Calculated properties

| crystal | system | theory | remark | result |
|---|---|---|---|---|
| gaseous ZrCl2(OiPr) | name: dichloro(isopropoxo)zirconium | G0W0@ωB97X-D3(BJ)//ωB97X-D3(BJ) | not checked against measurements | binding energy of occupied level 19 counted down from the HOMO, degenerate levels counted once 37.1 eV; binding energy of occupied level 20 counted down from the HOMO, degenerate levels counted once 37.9 eV |
| gaseous Ni(C2Me2)(CO)2 | name: (2-butyne)dicarbonylnickel | G0W0@ωB97X-D3(BJ)//ωB97X-D3(BJ) | not checked against measurements | binding energy of occupied level 19 counted down from the HOMO, degenerate levels counted once 25.0 eV; binding energy of occupied level 20 counted down from the HOMO, degenerate levels counted once 34.8 eV |
| gaseous Ni(OH)(iPr-amd) | name: (N,N'-diisopropylacetamidinato)(hydroxo)nickel | G0W0@ωB97X-D3(BJ)//ωB97X-D3(BJ) | not checked against measurements | binding energy of occupied level 19 counted down from the HOMO, degenerate levels counted once 12.4 eV; binding energy of occupied level 20 counted down from the HOMO, degenerate levels counted once 12.4 eV; binding energy of occupied level 21 counted down from the HOMO, degenerate levels counted once 12.5 eV; binding energy of occupied level 22 counted down from the HOMO, degenerate levels counted once 12.6 eV; binding energy of occupied level 23 counted down from the HOMO, degenerate levels counted once 12.7 eV; binding energy of occupied level 24 counted down from the HOMO, degenerate levels counted once 12.9 eV |
| gaseous Ru(PF3)5 | name: pentakis(trifluorophosphine)ruthenium | G0W0@ωB97X-D3(BJ)//ωB97X-D3(BJ) | not checked against measurements | binding energy of occupied level 19 counted down from the HOMO, degenerate levels counted once 23.1 eV; binding energy of occupied level 20 counted down from the HOMO, degenerate levels counted once 23.2 eV; binding energy of occupied level 21 counted down from the HOMO, degenerate levels counted once 38.6 eV; binding energy of occupied level 22 counted down from the HOMO, degenerate levels counted once 40.1 eV |